1. diffusion of the interstitial B along the Σ7 (321)[-111] symmetric tilt grain boundary in CsCl-type RuAl: r²SCAN (remark: not checked against measurements) segregation energy from the same defect in bulk RuAl (negative if bound) -1.47 eV